orthorhombic La<sub>5</sub>RhGa<sub>2</sub> (space group Pbam, no. 55) | r2SCAN with the coupling to phonons | Sommerfeld constant from r2SCAN with any spin-orbit coupling correction included 38.72 mJ/(mol K²)
TaNb2B2 (space group P4/mbm) | Eliashberg theory (on r2SCAN's linear response, with PBEsol's spin-orbit correction) | Sommerfeld constant from r2SCAN with any spin-orbit coupling correction included 3.87 mJ/(mol K²) | T<sub>c</sub> (anisotropic Eliashberg, r2SCAN, any SOC correction included) 0.0 K | EPC constant λ 0.21 | isotropic Eliashberg T<sub>c</sub> 0.0 K | r2SCAN λ⟨ω²⟩ with spin-orbit correction where applied 310 meV² | logarithmic average phonon frequency ω<sub>log</sub> in r2SCAN, including any spin-orbit correction 30.9 meV
orthorhombic Ti<sub>3</sub>ZnN (space group Cmcm, no. 63) | r2SCAN with the coupling to phonons | Sommerfeld constant from r2SCAN with any spin-orbit coupling correction included 10.84 mJ/(mol K²)
Y2HfN3 (space group Immm) | Eliashberg theory (on r2SCAN's linear response, with PBEsol's spin-orbit correction) | Sommerfeld constant from r2SCAN with any spin-orbit coupling correction included 3.47 mJ/(mol K²) | T<sub>c</sub> (anisotropic Eliashberg, r2SCAN, any SOC correction included) 0.7 K | EPC constant λ 0.40 | isotropic Eliashberg T<sub>c</sub> 0.6 K | clean-limit London penetration depth (r2SCAN, with any spin-orbit correction) 44 nm | clean-limit coherence length (r2SCAN, with any SOC correction) 1483 nm
monoclinic Zr<sub>4</sub>N<sub>5</sub> (space group C2/m, no. 12) | r2SCAN with the coupling to phonons | Sommerfeld constant from r2SCAN with any spin-orbit coupling correction included 8.17 mJ/(mol K²)
niobium germanium carbide MAX phase (space group P6<sub>3</sub>/mmc, no. 194) | r2SCAN with the coupling to phonons | Sommerfeld constant from r2SCAN with any spin-orbit coupling correction included 4.19 mJ/(mol K²)
O-phase Ti<sub>2</sub>NbAl | r2SCAN with the coupling to phonons | Sommerfeld constant from r2SCAN with any spin-orbit coupling correction included 9.23 mJ/(mol K²)
orthorhombic ZnSc<sub>6</sub>S<sub>4</sub> (space group Cmcm, no. 63) | r2SCAN with the coupling to phonons | Sommerfeld constant from r2SCAN with any spin-orbit coupling correction included 21.00 mJ/(mol K²)